First-principles data

PdSe (palladium(II) selenide) in P6$_{3}$/mmc, under uniaxial strain of +2% in the [0001] direction, other dimensions fixed; PBEsol; avg. Fermi velocity v$_{F}$: 4.268 10⁵ m/s; E$_{strained}$ − E$_{unstrained}$: 3.883 meV/atom; σ (uniaxial, tension positive): 3.248 GPa